First-principles data

Q: What does r²SCAN give for ZrMo3Se3Te5 (space group Pm, no. 6) (+1.5% biaxial strain in the (001) plane)?
A: The DOS near E_F (about ±0.4 eV) is 0.434 states/eV per atom.

Task: estimate the PBEsol result for TaMn2 (space group P63/mmc, no. 194) (-3% biaxial strain in the (10-10) plane).
Answer: DOS near E_F (about ±0.4 eV) 1.358 states/eV per atom, largest atomic spin magnetic moment 0.001 μB, strain-induced change in total energy 29.59 meV/atom and mean in-plane normal stress in the tension-positive convention -12.95 GPa

Q: What does PBEsol give for Pb5Ge11 (space group P3m1) (+2% biaxial strain in the (0001) plane)?
A: The DOS near E_F (about ±0.4 eV) is 0.212 states/eV per atom, the strain-induced change in total energy is 6.380 meV/atom and the mean in-plane normal stress in the tension-positive convention is 1.754 GPa.

Task: estimate the r2SCAN+rVV10 result for V2TaMoP4 (space group P-6m2, no. 187).
Answer: DOS near E_F (about ±0.4 eV) 0.392 states/eV per atom

Task: estimate the PBE result for Ti3Nb2Al11 (space group P4mm, no. 99).
Answer: DOS near E_F (about ±0.4 eV) 0.405 states/eV per atom

Q: What does rSCAN give for RuRhAl2 (space group Pm, no. 6)?
A: The DOS near E_F (about ±0.4 eV) is 0.309 states/eV per atom.

Q: What does rSCAN give for CuAl2-type chromium diantimonide (no spin)?
A: The DOS near E_F (about ±0.4 eV) is 0.992 states/eV per atom.

Q: What does PBE+D3(BJ) give for InCu3O2 (space group Pmma) (at 8 GPa)?
A: The DOS near E_F (about ±0.4 eV) is 0.172 states/eV per atom.

Q: What does vdW-DF-cx give for LiCuZr4Sb6 (space group I-42m) (-1% uniaxial strain along [110])?
A: The DOS near E_F (about ±0.4 eV) is 0.553 states/eV per atom and the uniaxial normal stress (compression negative) is -0.721 GPa.

Q: What does LDA give for RuCo4Si10 (space group R-3m, no. 166)?
A: The DOS near E_F (about ±0.4 eV) is 0.376 states/eV per atom.

Q: What does revTPSS give for CdMnTe2 (space group Pmmm, no. 47) (remark: doubtful)?
A: The DOS near E_F (about ±0.4 eV) is 0.185 states/eV per atom.

Task: estimate the r²SCAN result for Ti2CoNiGe2 (space group Pmn21, no. 31).
Answer: DOS near E_F (about ±0.4 eV) 0.675 states/eV per atom

Task: estimate the PBE result for Sr4MgTi3O10 (space group Cm).
Answer: DOS near E_F (about ±0.4 eV) 0.236 states/eV per atom

Task: estimate the rSCAN result for molybdenum diboride (space group P63/mmc, no. 194).
Answer: DOS near E_F (about ±0.4 eV) 0.274 states/eV per atom

Task: estimate the PBE result for TaNbCN (space group P3m1, no. 156).
Answer: DOS near E_F (about ±0.4 eV) 0.506 states/eV per atom and total-energy difference E − E(ordered Imm2) -0.115 meV/atom

Task: estimate the revPBE result for ordered Ta0.25Nb0.75O2 (space group C2/m, no. 12) (-1% uniaxial strain along [100]).
Answer: DOS near E_F (about ±0.4 eV) 0.473 states/eV per atom

Task: estimate the PBE result for B2 MnZn (space group Pm-3m, no. 221) (+1.6% biaxial strain in the (001) plane).
Answer: DOS near E_F (about ±0.4 eV) 0.609 states/eV per atom, Γ-point frequency of the computational cell's topmost phonon branch 238.6 cm^-1, largest atomic spin magnetic moment 3.323 μB, strain-induced change in total energy 0.163 meV/atom and mean in-plane normal stress in the tension-positive convention 0.293 GPa
Measurements on unstrained Mn0.50Zn0.50 (alloy, β1, CsCl type, Pm-3m) find an ordered moment of 3.4 μB (for Mn, canted, total Mn moment, neutron diffraction).

Q: What does PBEsol give for ZrTa2C3 (space group C2/m, no. 12) (C2/m order)?
A: The DOS near E_F (about ±0.4 eV) is 0.290 states/eV per atom.

Task: estimate the r²SCAN result for TiTaNb4N6 (space group P3m1, no. 156).
Answer: DOS near E_F (about ±0.4 eV) 0.266 states/eV per atom

Task: estimate the r2SCAN+rVV10 result for In4O3 (space group P21/m).
Answer: DOS near E_F (about ±0.4 eV) 0.064 states/eV per atom

Task: estimate the optB88-vdW result for Ti7C2N5 (space group C2/m, no. 12) (C2/m order with 43% unlike pairs).
Answer: DOS near E_F (about ±0.4 eV) 0.348 states/eV per atom

Task: estimate the PBE result for TaSi2C3 (space group P3m1) (+0.5% biaxial strain in the (11-20) plane).
Answer: DOS near E_F (about ±0.4 eV) 0.288 states/eV per atom, strain-induced change in total energy 0.829 meV/atom and mean in-plane normal stress in the tension-positive convention 2.287 GPa

Task: estimate the PBEsol result for SnPbGeSi (space group Pmm2) (+3% biaxial strain in the (001) plane, other dimensions held).
Answer: DOS near E_F (about ±0.4 eV) 0.128 states/eV per atom, strain-induced change in total energy 16.57 meV/atom and mean in-plane normal stress in the tension-positive convention 2.918 GPa

Q: What does r2SCAN+rVV10 give for Mo3Si3C5 (space group Cm, no. 8)?
A: The DOS near E_F (about ±0.4 eV) is 0.296 states/eV per atom.